First-principles data

Calculations on the (100) face of bismuth oxyselenide (Bi$_2$O$_2$Se) (No. 15) (8.3 Å film) with vdW-DF2 (remark: doubtful: it includes the strain energy of another functional's geometry) yield a surface energy of 0.3 J/m2. Calculations on a 2D sheet of TaGeTe$_4$ (No. 36) (2 layers) with rVV10 yield a cleavage energy of 0.4 J/m2. Calculations on the (100) face of InPS$_2$Se$_2$ (No. 5) (14.7 Å film) with r²SCAN-L yield an electron affinity of 4.2 eV. With GW (G0W0@r²SCAN), we obtain for the Bi$_\text{Se}$ defect in CuAl$_2$AsSe$_2$ (No. 119) (1 in 10) a calculated gap between filled and empty levels of 0.567 eV. Calculations on the (100) face of Pt$_4$Ni$_3$Sn (No. 139) (9.7 Å film) with HSE06 hybrid DFT (remark: doubtful) yield a work function of 4.7 eV. Calculations on the neutral Ca$_\text{Y}$ defect in CaYAgS$_3$ (No. 11) (24-atom cell, from the pure elements) with r2SCAN meta-GGA yield a formation energy of 1.8 eV. Calculations on ScBi7O4S8 (I4mm) with r²SCAN+D3(BJ) yield a density of 7.138 g/cm³, a mean distance to the nearest neighbour of 2.441 Å, a lattice constant a of 5.532 Å, a lattice constant c of 27.80 Å, a mean distance from Bi to its 4 nearest neighbours of 2.560 Å and a mean distance from Sc to its 4 nearest neighbours of 2.117 Å. With HSE06 hybrid DFT, we obtain for the Br$_\text{S}$ defect in FeRh$_2$S$_4$ (No. 141) (1 in 16) a net spin moment of the cell of 15 μB and a largest spin moment on one atom of 3.092 μB.